tetragonal SrZn₂AlSi (I4mm, tetragonal) | r2SCAN | theoretical band gap: 0.0 eV
tetragonal Rb₂KNbO₄ (I4̄2m, tetragonal) | SevenNet-l3i5+D3(BJ) (machine-learned potential) | volume: 23 Å³/atom
orthorhombic Rb₂NaAgTiSe₄ (C222, orthorhombic) | PBEsol (remark: doubtful: the cell and its end members may not have kept one structure) | energy of mixing from Rb2Ag2TiSe4 and Rb2Na2TiSe4 in the C222 structure: -8.193 meV/atom
tetragonal Rh₄PtAl₅ (P4/mmm, tetragonal) | N12 | energy of formation: -1.0 eV/atom
In3P2Sb (P-4m2) | HSE06 | density: 5.119 g/cm³ | mean distance to the nearest neighbour: 2.633 Å | lattice constant a: 4.328 Å | lattice constant c: 18.30 Å | mean distance from the In site to its 4 nearest neighbours: 2.650 Å
Ag7Sn (Fm-3m), +0.5% biaxial strain in the (111) plane | PBEsol | density of states within about 0.2 eV of the Fermi level: 0.252 states/eV per atom | energy relative to the unstrained cell: 0.536 meV/atom | mean in-plane stress, positive in tension: 0.969 GPa
hexagonal NbAu₂ (P6/mmm, hexagonal) | PBEsol (remark: doubtful) | resistivity from phonons at 300 K (in the basal plane): 24.34 μΩ cm
orthorhombic BeCdO₂ (Pmn2₁, orthorhombic) | PET-MAD-S 1.6 (machine-learned potential) | lowest optical phonon at the zone centre (negative if imaginary): 75.89 cm⁻¹